{"compound": "a free-standing (110) film of 8 cation layers cut from monoclinic (P21/c) HfO2", "system": "with 1 × (O replaced by NH) on each face per 38 Å² cell", "method": "r2SCAN on r2SCAN+rVV10 geometries", "remark": "not checked against measurements; sensitive to the arrangement of H", "absolute vacuum-level difference between the two surfaces [eV]": 0.00}